crystal	space group	method	ρ_calc [g/cc]	energy relative to competing phases [meV per atom]	atomisation energy per atom [eV per atom]	observed
ZrTiO4	P21	r2SCAN+rVV10	5.31	51	7.26	ZrTiO4 (orthorhombic, Pbcn): density = 5.15 g/cm³ (theoretical density from unit cell)
CsYP2Se6	P312	r2SCAN+rVV10	3.61	59	3.75	-